First-principles data

AgScPuS4 (Imma)
functional: DFT-r2SCAN
magnitude of the Pu spin magnetic moment with spin-orbit coupling: 3.80 μB

PaTc2Al (P4/mmm)
functional: DFT-r2SCAN
ΔEf: -0.42 eV per atom

monoclinic Y2ScHfAs4 (P2/m)
functional: DFT-r2SCAN
calculated band gap Eg: 0.00 eV

orthorhombic scandium arsenate (ScAsO4) (Cmcm)
functional: DFT-r2SCAN
electron effective mass mn* (density of states): 0.86 m0
effective DOS Nc (T = 300 K): 2e+19 per cm³
CB1–CB2 separation: 1.15 eV
mh: 2.6 m0
density of states effective mass of holes: 4.0 m0
Nv at 300 K: 2e+20 per cm³

monoclinic Eu(OH)2Cl (P2_1/m)
functional: DFT-r2SCAN
hull distance: 0.0 meV/atom
E_coh: 4.32 eV per atom
D_calc: 5.03 g cm⁻³

rhombohedral Rb3Tl3CaBr8 (R-3m)
functional: r²SCAN+rVV10
Ca–Br nearest-neighbor distance: 2.91 Å
Tl–Br nearest-neighbor distance: 3.31 Å
Rb–Br nearest-neighbor distance: 3.37 Å

monoclinic Li2Ba2NpS5 (C2/m)
functional: DFT-r2SCAN
electron effective mass mn* (density of states): 10 m0
effective DOS Nc (T = 300 K): 8e+20 per cm³
energy separation to the next conduction band of the same spin: 0.03 eV
mh: 5.8 m0
density of states effective mass of holes: 6.0 m0
Nv at 300 K: 3.7e+20 per cm³

L10 VPt
functional: DFT-r2SCAN
Vzz at the V nucleus: 2.24 ×10²¹ V/m²
η of the EFG at V: 0.00
modulus of the vanadium nuclear quadrupole coupling e²Qq/h: 2.82 MHz
highest NQR transition frequency for V: 0.603 MHz